Simulation summary

compound	space group	case	functional	remark	result	experimental value
Au2 Cr1 Pd9	I4/mmm, no. 139	I4/mmm chemical order, 67% hetero-pairs	MACE-MPA-0 (machine-learned potential)	-	Voigt–Reuss–Hill shear modulus 50.30 GPa; Young's modulus (Voigt–Reuss–Hill average) 135.1 GPa; Γ-point frequency of the computational cell's topmost phonon branch 203.1 cm^-1; E − E(P4/mmm ordering) 10.67 meV atom⁻¹; Poisson's ratio (Voigt–Reuss–Hill average) 0.343; longitudinal sound velocity v_l (polycrystalline) 4.139 km/s	-
Se10 Sn3 V2	P-3m1, no. 164	at 8 GPa	DFT-LDA	-	magnetic moment per atom 0.14 μ_B/atom	-
Be1 Li2 Se4 Sn1	I-4, no. 82	-	SG4	-	directionally averaged hole effective mass (harmonic mean) 0.507 m0	-
As1 F3 O4 Sn3	P1, no. 1	using the Ge3AsO4F3 cell parameters	HSEsol	-	calculated energy gap 4.07 eV	-
Rh2 Sn2 U1	I4/mmm, no. 139	-	SevenNet-0 (machine-learned potential)	not the ground state	Γ-point frequency of the computational cell's topmost phonon branch 246.9 cm^-1	-
CsCl-type MnPd	-	ε_biax = -3% in the (111) plane, all other strains zero	r2SCAN+SOC	not the ground state	D(E) averaged from about 0.2 eV below to about 0.2 eV above E_F 0.490 states/eV per atom; maximum spin magnetic moment on a single atom 4.040 μ_B; maximum absolute m_orb over all atomic sites 0.025 μ_B	unstrained MnPd (P4/mmm): ordered moment = 4.4 μB (for Mn, neutron diffraction)
CIN	Pmmn	-	r2SCAN+D3(BJ)	-	electron effective mass 1.12 m0	-
Li3 Nb4	P6/mmm, no. 191	-	GGA-PBEsol	-	frequency of the lowest Γ-point optical mode (negative values denote imaginary frequencies) -119.3 cm^-1	-
Ga1 Ni4 Sb1 Zr2	P-3m1, no. 164	-	TASK	-	D(E) averaged from about 0.2 eV below to about 0.2 eV above E_F 0.476 states/eV per atom	-
Cs1 O4 Os1 Rb1	I-4, no. 82	-	vdW-DF3-opt1	-	volume 25.4 Å^3/atom	-
Hf1 Se4 W1	P2/m, no. 10	ε_biax = +2.25% in the (001) plane	r2SCAN+rVV10	-	first-shell Hf bond distance (max.) 2.663 angstrom; strain component in the direction normal to (001) -1.299 %	-
C38H52N2Te2	P-1, no. 2	-	rVV10	doubtful: the cell isn't fully relaxed	electron effective mass 1.91 m0	-
tantalum diboride	R-3m, no. 166	-	r²SCAN	-	calculated energy gap 0.00 eV	TaB2 (P6/mmm): band gap = 0 eV (metallic, no gap)
As2 Ga1 In3 P2	Cmm2, no. 35	-	r2SCAN+D4	-	calculated energy gap 0.65 eV	-
Sr2Sc2O5	P4/mmm	-3% uniaxial strain along [100]	rigid-ion Morse (force field)	-	elastic strain energy 3.935 meV atom⁻¹; applied uniaxial stress (σ > 0 for tension) -2.599 GPa	-
O6 Ru1 Ta1 Ti1	P42nm, no. 102	-	HSE	-	maximum spin magnetic moment on a single atom 0.856 μ_B	-
C22F14	C2/m	at 4 GPa	r2SCAN+D3(BJ)	without LO-TO splitting	maximum zone-center phonon frequency (no LO-TO splitting) 2323 cm^-1	-
Al1 Ga4 Sb5	Cm, no. 8	ε_biax = +0.8% in the (11-20) plane	r²SCAN	-	first-shell Ga bond distance (max.) 2.677 angstrom; strain component in the direction normal to (11-20) -0.428 %	-
As2 Pb1 Sn1	R3m, no. 160	using the SnSbAs2 cell parameters	DFT-LDA	-	D(E) averaged from about 0.2 eV below to about 0.2 eV above E_F 0.440 states/eV per atom; average v_F 8.035 10⁵ m/s	-
As2 In6 N1 P1 Sb2	Cm, no. 8	ε_biax = +2.4% in the (001) plane	MACE-MPA-0 (machine-learned potential)	-	volume 28.9 Å^3/atom	-
Al5 Ru1 Ti4	P4/mmm, no. 123	-	r²SCAN	-	volume 15.6 Å^3/atom	-
α-lead(II) oxide	-	uniaxially strained by -2% along [100]	r2SCAN+rVV10	-	directionally averaged hole effective mass (harmonic mean) 1.797 m0; elastic strain energy 0.045 meV atom⁻¹; applied uniaxial stress (σ > 0 for tension) -0.026 GPa	-
Pd6AuAl2	Fmmm	-	r2SCAN+rVV10	-	calculated energy gap 0.00 eV	-
Ge1 N1 Sc3	Pm-3m, no. 221	at 12 GPa	DFT-LDA	-	volume 14.4 Å^3/atom	-